Calculated properties

At the PBEsol level, Ti-site Hf (site 3 of 5) in tetragonal Ti5RuAl10 (P4mm, #99) (10% Hf-doped) shows a density of states N(E) averaged over approximately EF ± 0.4 eV of 0.526 states/eV per atom.

At the PBEsol level, La-site Y (12-fold site) in orthorhombic La2Ti2O7 (Cmc2_1, #36) (1 out of 8) shows a cell parameter a of 3.856 Å, a unit-cell edge length b of 25.42 Å, a lattice constant c of 5.528 Å, a ⟨d⟩ from the doped site to its 12 NNs of 2.670 Å and a relative change in volume per atom of -0.942 %.

At the HSE06 level, a 2D slab of trigonal PtS2 (P-3m1, #164) (4-layer slab) shows a calculated Eg (direct) of 1.639 eV.

At the BLYP+D3 level, rhombohedral ordered Ga0.25Al0.75Sb (R3m, #160) (remark: doubtful: it includes the strain energy of another functional's geometry) shows a formation energy per atom of -0.36 eV atom⁻¹.

According to r2SCAN, NiAl5 (P2/m) has a cell parameter a of 4.734 Å, a unit-cell edge length b of 2.803 Å, a lattice constant c of 6.554 Å, a D_calc of 3.698 g/cc, an average nearest-neighbor distance of 2.631 Å and a β angle of the conventional unit cell of 90.74 °.

At the PBEsol level, a (100) slab of monoclinic NiPt (C2/m, #12) (film thickness 8.7 Å) shows a net magnetization of 0.57 μB/atom.

At the r2SCAN level, a neutral missing W atom (site 1 of 2) in orthorhombic TaW3Si8 (Pmmm, #47) (24-atom cell, μi = μi(pure element)) (remark: doubtful: it includes the strain energy of another functional's geometry) shows an E_form of 4.29 eV.

At the PBE level, chalcopyrite-type ZnSiP2 shows a c44 of 70.54 GPa.

According to PBE, rhombohedral ordered NaTa0.5Nb0.5O3 (R3, #146) (remark: doubtful) has a mh* (harmonic average over directions) of 3.266 m_0.

According to optB86b-vdW, a (010) slab of orthorhombic TaVP2 (Imm2, #44) (film thickness 9.9 Å) has an electron work function of 4.93 eV.

At the PBEsol level, a (110) slab of zinc-blende CdSe (film thickness 10.8 Å) shows an E_surf of 0.35 J/m².

At the PBE+D3(BJ) level, rhombohedral BiAlO3 (R3m, #160) shows a calculated band gap of 2.55 eV.

At the HSE06@PBE level, a 2D slab of trigonal ordered InSe0.5S0.5 (P3m1, #156) (3-layer slab) shows a calculated Eg (direct) of 1.589 eV.

At the PBEsol level, the (100) surface of WMoSi4 (C2/m) (7.8 Å film) shows an average nearest-neighbor distance of 2.532 Å, a distance between the top and bottom atomic planes of the slab of 6.306 Å and a minimum interatomic distance of 2.521 Å.

According to PET-MAD-S 1.6 (machine-learned potential), Ge-site Bi in tetragonal IrPdGe (P4/nmm, #129) (1 out of 8) has a substitution energy E_sub of 1.46 eV.

According to r2SCAN, a (10-10) slab of hexagonal Ta5NbN6 (P-62m, #189) (film thickness 4.5 Å) has a density of states N(E) averaged over approximately EF ± 0.2 eV of 0.959 states/eV per atom.

According to vdW-DF-cx, a neutral missing Ba atom in orthorhombic Ba2CuO3 (Immm, #71) (30-atom cell, μi = μi(pure element)) (remark: doubtful: it includes the strain energy of another functional's geometry) has an E_form of 6.71 eV.

At the PBEsol level, cubic Rb2BiAsO6 (Fm-3m, #225) (remark: doubtful) shows an average bond length from Bi to its 6 closest atoms of 2.200 Å.

At the PBEsol+D3(BJ) level, Na5Li3O4 (P-43m) (remark: doubtful: the cell and its end members may not have kept one structure) shows a Li2O–Na2O mixing energy (Fm-3m endmembers as reference) of 108.8 meV per atom.

At the rVV10 level, a sheet of MnFePBr (Pmm2) (2 layers) shows a net magnetization of 0.98 μB/atom.

At the r2SCAN level, a 2D slab of monoclinic ordered Sn0.5Ge0.5Sb2Te4 (P2/m, #10) (2-layer slab) shows an ionization energy of 4.67 eV.

According to PBEsol, a (100) surface slab of CrO2 (≈9-Å-thick layer) has a density of states N(E) averaged over approximately EF ± 0.2 eV of 0.372 states/eV per atom, a spin polarization near the Fermi level of 99.90 % and a maximum local spin moment of 2.211 μB.

At the WC level, Fe substituting for Ni in NiSb3 (Im-3) (12.5% Fe) (remark: doubtful) shows a density of states N(E) averaged over approximately EF ± 0.4 eV of 0.442 states/eV per atom.

At the PBEsol level, a (10-11) slab of ilmenite CdTiO3 (R-3, #148) (film thickness 13.0 Å) shows an EA of 3.47 eV.